{"compound": "an O vacancy with added N near the interface of monoclinic HfO2(001) on amorphous SiO2", "system": "0.8 Å into the monoclinic HfO2 from interface 2", "method": "DFT-HSE06", "remark": "one site in one model; shallow levels aren't counted; the passivant doesn't stay bonded at the defect; includes a wider rearrangement of the stack; a more oxidized form may be more stable", "stable charge q for EF at the VBM of monoclinic HfO₂ [e]": 5, "most stable charge state with the Fermi level at the conduction-band minimum of monoclinic HfO₂ [e]": -1}
{"compound": "F-43m GaAs with [Sn_As] = 1.4×10²¹ cm⁻³ (6.25% of As sites)", "system": "periodic array of neutral dopants, at the undoped r2SCAN lattice, no spin-orbit coupling", "method": "LAK on r²SCAN geometries", "remark": "not checked against measurements", "host-core-aligned shift of the valence band maximum (VBM) with doping [eV]": 0.387, "spectral weight retained by the valence band edge [%]": 78, "tin character of the valence band edge [%]": 17, "change in CBM energy due to doping, with the host atom cores as reference [eV]": 0.153, "Bloch character retained by the conduction band edge [%]": 86, "Sn contribution to the conduction band minimum [%]": 1.1}
{"compound": "Si(100)-(2×1), with one H on each dimer atom", "system": "band of the bend of CH bonded to two C (the 5th highest in wavenumber of 9 such; 2 modes per cell) at the reacting site after the step Si-H* + SiPh(OMe)3 → Si-SiPh(OMe)2* + MeOH, 1.2 nm² cell", "method": "r²SCAN+rVV10", "remark": "the product may have lower forms", "intensity-weighted average harmonic wavenumber [cm^-1]": 1003, "harmonic wavenumber after deuteration (H → D) [cm^-1]": 825}
{"compound": "GaAs", "system": "(S_As + Si_As) complex, charge 0, atom: Ga with 1 Si at 2.37 Å, 2 As at 2.46 Å and 1 S at 2.54 Å, 2.4 Å from the defect", "method": "HSE06 ΔSCF on r²SCAN geometries", "remark": "such values missed their lab check, which had only other elements; one k-point can split like atoms by about 0.3 eV", "Ga 2p binding energy shift with respect to the pristine bulk [eV]": 0.03}
{"compound": "MgO", "system": "(Ti_Mg + V_Mg) complex, charge -1, spin 1/2, about Cs symmetry, nucleus: O with 1 Ti at 2.00 Å and 4 Mg at 2.00 to 2.11 Å, 2.0 Å from the atom with the most spin", "method": "r²SCAN on HSE06 geometries", "remark": "in a test radical the isotropic part was over 25% off the all-electron value", "¹⁷O hyperfine coupling (Axx + Ayy + Azz)/3 [MHz]": -0.21, "¹⁷O anisotropic HFCC A_aniso (A∥ = A_iso + 2A_aniso) [MHz]": -3.88}
{"compound": "gaseous MoO2Cl(OEt)", "system": "name: chloro(ethoxo)dioxomolybdenum", "method": "G0W0@ωB97X-D3(BJ)//ωB97X-D3(BJ)", "remark": "not checked against measurements", "ionization energy of occupied level 13, counted from the highest, degenerate levels grouped [eV]": 24.8, "ionization energy of occupied level 14, counted from the highest, degenerate levels grouped [eV]": 24.9, "ionization energy of occupied level 15, counted from the highest, degenerate levels grouped [eV]": 28.4, "ionization energy of occupied level 16, counted from the highest, degenerate levels grouped [eV]": 31.4}
{"compound": "GaP", "system": "(Si_Ga + Hᵢ) complex, charge +1, spin 1/2, about C3v symmetry, nucleus: Ga with 4 P at 2.35 to 2.36 Å, 5.68 Å from the atom with the most spin, mean of 3 alike", "method": "DFT-HSE06", "remark": "this charge is never the stable one; the isotropic part lacks core polarization", "gallium-69 contact hyperfine constant [MHz]": 30.9, "axial hyperfine coupling constant b of ⁶⁹Ga (with A∥ = a + 2b) [MHz]": 2.21}
{"compound": "(111)-oriented SrZrO₃/BaZrO₃ perovskite superlattice", "system": "1 and 1 cation planes in turn, stress-free, space group Pmn21, pseudocubic axes a ≤ b ≤ c", "method": "PBEsol on r²SCAN+rVV10 geometries", "remark": "not checked against measurements", "mean Sr Born charge Z* parallel to a [e]": 2.50, "bb component of the Born effective charge tensor averaged over Sr sites [e]": 2.55, "mean Born effective charge Z*cc of Sr [e]": 2.55, "mean Ba Born charge Z* parallel to a [e]": 2.63, "bb component of the Born effective charge tensor averaged over Ba sites [e]": 2.73, "mean Born effective charge Z*cc of Ba [e]": 2.73}
{"compound": "an O vacancy near the interface of SiO2 on Si(001) (model 3)", "system": "0.9 Å into the Si from interface 1, total charge 0, reaction: Si-Si + H2O → Si-OH + H-Si", "method": "r²SCAN+rVV10", "remark": "one path at one site in one model; the bonds that change differ from those named; not checked against measurements", "reverse barrier [eV]": 1.42}
{"compound": "homogeneous gas-phase step Mo(N(CH₃)₂)4 + CH₃ ⟶ CH₄ + Mo(CH₃NCH₂)(N(CH₃)₂)3", "method": "ωB97X-D3(BJ)", "q_Hirshfeld(Mo) in product 1 [e]": 0.73, "new C–H bond length in the second product [Å]": 1.10, "MBO of the newly formed C–H bond in product 2": 1.00, "q(C) (Hirshfeld, second product) [e]": -0.17}
{"compound": "CoSi2", "space_group": "Fm-3m", "system": "Sb on Co's site", "method": "DFT-r2SCAN", "partial charge on antimony from Bader analysis [e]": -0.63, "Sb site moment, m(Sb) [Bohr magnetons]": 0, "V_rel [Å³]": 20.5, "shortest Sb-Si interatomic distance [Å]": 2.63}
{"compound": "diamond-cubic Ge", "space_group": "Fd-3m", "system": "Bi on Ge's site next to a vacancy of Ge, at the measured lattice, charge -2, spin 1/2, about Cs symmetry, nucleus: Ge with 3 Ge at 2.47 to 2.52 Å, with the most spin, mean of 2 alike", "method": "DFT-HSE06", "remark": "probably depends on the cell's size; sensitive to the k-mesh; the isotropic part lacks core polarization", "isotropic hyperfine coupling A_iso of the ⁷³Ge nucleus [MHz]": -137, "⁷³Ge axial hyperfine parameter b (defined by A∥ = a + 2b) [MHz]": -7.19}
{"compound": "CoF₂(110) surface", "system": "reaction Co* + F* + Sn(acac)2(g) → Co(acac)* + SnF(acac)(g) at a top Co atom (originally bonded to 5 F), 1.25 nm² cell", "method": "rev-vdW-DF2//r²SCAN+rVV10", "remark": "not checked against measurements; its electronic state is in doubt", "ΔE_uptake of the ligand [eV]": -0.89}
{"compound": "an O vacancy with added 2 H near the interface of amorphous HfO2 on amorphous InGaZnO4", "system": "2.0 Å into the amorphous InGaZnO4 from interface 2", "method": "DFT-r2SCAN", "remark": "one site in one model; a nearby site is lower; a lower state of another sort isn't counted; a lower structure may be missing; the passivant doesn't stay bonded at the defect; not checked against measurements", "Eb relative to 2 free H atoms (positive if bound), at fixed charge q = +2 [eV]": 5.36, "binding energy of 2 H relative to free atoms (positive = bound), with the Fermi level at the valence band maximum of amorphous InGaZnO₄ [eV]": 8.82, "energy released on binding 2 free H atoms, for EF at mid-gap of amorphous InGaZnO₄ [eV]": 7.31, "energy required to remove 2 H as free atoms, with EF at the CBM of amorphous InGaZnO₄ [eV]": 5.80}
{"compound": "α-cristobalite SiO₂(101) slab bearing 4.9 single silanols (≡Si-OH) per square nanometer of surface", "system": "band of the Si-O stretch of OH bonded to Si (mixed with the motion of the slab's own bonds; 2 modes per cell) at the reacting site after the step O-H* + Si(nPr)Cl3 → O-Si(nPr)Cl2* + HCl, 1.6 nm² cell", "method": "rev-vdW-DF2", "remark": "not checked against measurements; the product may have lower forms", "per-cell infrared absorption intensity for light polarized normal to the surface [km/mol]": 32}
{"compound": "vacant O site in amorphous In–Ga–Zn oxide (In:Ga:Zn = 1:1:2)", "system": "162-atom sample no. 4", "method": "DFT-HSE06", "remark": "a learned potential made the glass; not checked against measurements; the RPA puts such levels lower in energy", "CTL (+2/0) depth from the CBM, most stable site at each charge [eV]": 0.04}
{"compound": "AlN", "system": "point defect Li_Al, charge -1, spin 1/2, about C3v symmetry, nucleus: Al with 4 N at 1.85 to 1.91 Å, 4.92 Å from the atom with the most spin, mean of 3 alike", "method": "r²SCAN on HSE06 geometries", "remark": "the isotropic part lacks core polarization", "a_iso(²⁷Al) [MHz]": 1.37, "²⁷Al anisotropic hyperfine constant b (A∥ = a + 2b) [MHz]": 0.78}
{"compound": "shorted FeCAP made of (001)-oriented Pca21 HfO₂ and Mo(110) electrodes", "system": "8 cation planes thick, bcc Mo strained to fit the film, abrupt single-domain model, polarization counted from cubic fluorite, with 1/2 H added for each outermost cation at its top interface, polarized toward the top interface", "method": "TASK on r²SCAN+rVV10 geometries", "remark": "not checked against measurements", "out-of-plane electric field E_film (negative if opposed to the polarization P) [MV/cm]": 1.9}
{"compound": "amorphous In-Ga-Zn oxide (In:Ga:Zn = 2:3:1)", "system": "O atom (bonded to 3 Ga; 2.52 Å from the defect) at interstitial H (charge -1; as H on metal; nearest metals In at 1.8 Å, Ga at 1.9 Å, In at 2.5 Å, Zn at 2.6 Å and In at 3.2 Å)", "method": "LAK on r²SCAN geometries", "remark": "such values missed their lab check; a learned potential made the glass; usually not the lowest form at this charge", "¹⁷O quadrupolar coupling constant C_Q [MHz]": 4.29}
{"compound": "wet-etch reaction in which HF in water breaks the Si-Si bond of silicon modeled as a SiH₂(SiH₃)-SiH₃ cluster", "system": "2 further explicit waters, etchant at 1 mol/L, associative path", "method": "LC-ωPBE-D3(BJ)/SMD//B3LYP-D4", "remark": "this method missed its lab check", "ΔG‡ at 25 °C (maximum rise in G from the reactants or any prior minimum) [kJ/mol]": 130.9, "log10 of the Eyring rate constant per bond (s⁻¹) at 25 °C and 1 M etchant": -10.1}
{"compound": "hydroxylated m-HfO₂(001) with 7.6 bridging OH/nm²", "system": "band of the O-H stretch of hydrogen-bonded OH bonded to two Hf (the 3rd highest in wavenumber of 3 such; one mode per cell) at the reacting site before the step O-H* + (O)2HfCl2* → (O)3HfCl* + HCl (earlier: HfCl4 binds at O-H and loses Cl as HCl, then the grafted group loses Cl as HCl to another O-H; one surface proton had also moved), 1.1 nm² cell", "method": "r²SCAN+rVV10", "remark": "such values missed their lab check in r2SCAN+rVV10; rough for a hydrogen-bonded group", "0→1 transition wavenumber (Morse oscillator estimate) [cm^-1]": 2702}
{"compound": "hexagonal La₂O₃", "system": "Pd hopping between interstitial positions, path: the lowest for long-range travel within one plane, charge 0", "method": "DFT-r2SCAN", "remark": "a rival form or path lies close; not checked against measurements", "volume of migration, defined as +∂Em/∂p [Å³]": -4.3, "biaxial strain sensitivity of the activation energy for migration, (001) plane, tension positive [meV/%]": 19, "minimum strain derivative of the migration barrier over orientations, uniaxial stress along [100] (tensile strain positive) [meV/%]": -12, "max. dE_m/dε over orientations (uniaxial stress ∥ [100], tensile ε > 0) [meV/%]": 35}
{"compound": "Zr", "space_group": "P6₃/mmc, No. 194", "system": "Hf diffusion by exchange with a vacancy, on Zr's site, paired with a vacancy of Zr", "method": "DFT-r2SCAN", "remark": "this method missed its lab check on differences between solutes", "activation energy for diffusion including vacancy formation, thermal equilibrium vacancies [eV]": 3.23, "activation energy for diffusion with a frozen-in vacancy concentration [eV]": 0.94}
{"compound": "Ta₂N", "space_group": "P3̄m1, No. 164", "system": "unsupported nanowire of diameter 0.79 nm with its axis along [0001], made, 18 atoms per repeat, as Ta12N6", "method": "PBEsol on rescaled r²SCAN geometries", "remark": "not checked against measurements", "excess energy with respect to bulk at 0 K [eV/atom]": 1.378, "excess energy per unit nominal surface area at 0 K [J/m^2]": 3.29}
{"compound": "product complex of the gas-phase protolysis Nb(N(CH₃)₂)5 + HCOOH → Nb(N(CH₃)₂)4(HCOO) + HN(CH₃)₂", "system": "singlet", "method": "ωB97X-D3(BJ)", "H-N bond distance (bond that forms during the reaction) [Å]": 1.03, "H-N Mayer bond order (bond formed by the reaction)": 0.90}
{"compound": "amorphous Ga-Zn-O with Ga:Zn = 2:1", "system": "O atom (of a hydroxyl; neighbours Ga at 1.93 Å (which has 5 O), Zn at 2.18 Å (5 O), Zn at 2.24 Å (5 O); H at 0.971 Å; 0.97 Å from the defect) at interstitial H (charge +1; as a hydroxyl; nearest metals Ga at 2.3 Å, Zn at 2.6 Å, Zn at 2.6 Å, Ga at 3.0 Å and Zn at 3.3 Å)", "method": "LAK on r²SCAN geometries", "remark": "such values missed their lab check; a learned potential made the glass", "¹⁷O quadrupolar coupling constant C_Q [MHz]": -5.73, "EFG tensor asymmetry": 0.60}
{"compound": "vacuum-separated Hf₀.₅Zr₀.₅O₂ (011) slab containing 8 cation planes and constructed from the non-centrosymmetric orthorhombic structure (space group Pca2_1)", "system": "polar axis c, Hf and Zr in alternate planes, with 2 × (F⁻ added on the positive face and O replaced by F on the negative face) per 37 Å² cell", "method": "r²SCAN+rVV10", "remark": "not checked against measurements; it may have no barrier to the lower form; only metastable", "ECoN in cation layer 7 (numbered from the positive face of the polarization)": 6.5, "ECoN in cation layer 8 (numbered from the positive face of the polarization)": 4.8}
{"compound": "cubic diamond (C)", "system": "(S_C + S_C) complex, charge +2, C3v symmetry", "method": "RPBE at r²SCAN's lattice", "average distance to 3 neighbouring C atoms from the defect S whose closest C is nearer [Å]": 1.662, "average S–C bond length (3 bonds) for the defect S atom farther from its nearest C [Å]": 1.680}
{"compound": "cubic ZnS", "system": "point defect Pdᵢ, in the lowest form on its migration path", "method": "DFT-HSE06", "remark": "not checked against measurements", "elastic dipole P at charge 0, with Pij = P δij (positive for expansion of the host) [eV]": 4.9}
{"compound": "otherwise clean InN(10-10)", "system": "reaction H2(g) + CH3* → H* + CH4(g) (exchange with a surface group; the molecule's H atom bonds to the surface group's C atom, and the rest of the molecule stays on the surface) at a surface In atom, a neighbouring N bears H, 1.61 nm² cell", "method": "r²SCAN+rVV10", "transition-state interatomic distance of the H–C bond made in the reaction [Å]": 1.45, "TS bond length of the H–H bond that is cleaved [Å]": 1.01, "d(In–C) at the TS (bond cleaved) [Å]": 2.35, "lower bound on the imaginary frequency of the transition state [cm^-1]": 1075}
{"compound": "beta-Ga₂O₃", "space_group": "C2/m, No. 12", "system": "(Ca_Ga + Li_Ga) complex, charge 0, spin 1/2, on the Ga site with 4 O at a mean 1.84 Å and the Ga site with 6 O at a mean 2.00 Å, about C1 symmetry, nucleus: O with 1 O at 1.31 Å, 1 Ga at 2.18 Å and 1 Ca at 2.43 Å, with the most spin", "method": "DD-PBE0 on HSE06 geometries", "¹⁷O hyperfine coupling (Axx + Ayy + Azz)/3 [MHz]": -51.2, "¹⁷O anisotropic HFCC A_aniso (A∥ = A_iso + 2A_aniso) [MHz]": -94.0, "¹⁷O quadrupole coupling constant [MHz]": 15.5, "N↑ − N↓ in the atom's Voronoi cell [electrons]": 0.536}
{"compound": "Si₃Ge:V (P-4m2, [V] = 7.5×10²⁰ cm⁻³, 6.25% of Ge sites)", "system": "ordered alloy, periodic array of neutral dopants, at the undoped r2SCAN lattice, no spin-orbit coupling", "method": "LAK on r²SCAN geometries", "remark": "not checked against measurements", "magnetic moment per dopant atom [Bohr magnetons]": 1, "local spin moment m_V [Bohr magnetons]": 1.19, "spin magnetic moment on the atoms coordinating V [Bohr magnetons]": -0.13}